Compound, Space group, Theory, Result
Sc2RhPt5, Pbam, r²SCAN, mean Bader charge (Sc) 1.69 e; mean Bader charge (Rh) -0.28 e; mean Bader charge (Pt) -0.62 e
Bi2FeO(SeO3)2Cl3, P21/m, r2SCAN+U+rVV10, mean Bader charge (Bi) 1.97 e; mean Bader charge (Fe) 1.96 e; mean Bader charge (Se) 2.11 e; mean Bader charge (Cl) -0.64 e; mean Bader charge (O) -1.17 e
TlSc3(BO3)4, R32, r²SCAN, mean Bader charge (Tl) 1.68 e; mean Bader charge (Sc) 2.18 e; mean Bader charge (B) 2.42 e; mean Bader charge (O) -1.49 e
Sn3B3O7F, Pna21, r²SCAN, "electrons per atom (filled shells, O 2p) 4.9; band centre from the valence band top (filled shells, O 2p) -4.27 eV; electrons per atom (filled shells, F 2p) 5.6; band centre from the valence band top (filled shells, F 2p) -4.27 eV"
La2Zn12Al5, R-3m, r²SCAN, mean Bader charge (La) 1.37 e; mean Bader charge (Zn) -0.44 e; mean Bader charge (Al) 0.50 e
Fe4S5, P4/n, r2SCAN+rVV10, "electrons per atom (filled shells, Fe 3d) 6.4; band centre from the valence band top (filled shells, Fe 3d) -3.21 eV; electrons per atom (filled shells, S 3p) 4.7; band centre from the valence band top (filled shells, S 3p) -3.29 eV"
TlSrCrF6, Imma, r2SCAN+U, electron mass (along a) 0.84 m_e; electron mass (along c) 14 m_e; electron mass (along b) 23 m_e
V3Ru2Ga2, R-3m, r²SCAN, magnetic moment 0.00 μB/atom
AsS, Pbcn, r2SCAN+rVV10 shifted to the HSE06 gap, calculated onset above band gap 0.16 eV; onset of direct absorption at 10 per μm 2.48 eV; direct absorption at 589 nm 2.4 per μm; efficiency of an ideal solar cell 0.5 μm thick by direct absorption 26.6 %
BaCu2Ge2, P4/nmm, r²SCAN, nearest neighbours (Cu–Ge) 2.51 Å; nearest neighbours (Ba–Ge) 3.38 Å
Ti2Fe2Ir2InGa, P-4m2, r²SCAN, field gradient Vzz (Fe) -5.16 ×10²¹ V/m²; field gradient's asymmetry (Fe) 0.13; field gradient Vzz (In) 0.94 ×10²¹ V/m²; field gradient's asymmetry (In) 0.00; quadrupole coupling size (In) 17.6 MHz; highest NQR line (In) 2.94 MHz
Sr6PoSe5, C2/m, r2SCAN+rVV10, nearest neighbours (Sr–Se) 3.06 Å; nearest neighbours (Sr–Po) 3.28 Å
KPr2TaO6, C2/m, r²SCAN, quadrupole coupling size (Ta) 1727 MHz; highest NQR line (Ta) 370 MHz
C6H4Cl2O2S, P21/c, r2SCAN+rVV10, nearest neighbours (C–H) 1.09 Å; nearest neighbours (C–O) 1.35 Å; nearest neighbours (C–C) 1.37 Å; nearest neighbours (C–Cl) 1.70 Å; nearest neighbours (C–S) 1.72 Å
CsRa2Cr2F11, I4/mmm, HSE06, calculated least direct gap 5.91 eV; calculated band gap with spin-orbit coupling 5.86 eV
KBeScSe3, Cmcm, r²SCAN, hole mass (along a) 0.21 m_e; hole mass (along c) 1.8 m_e; hole mass (along b) 4.7 m_e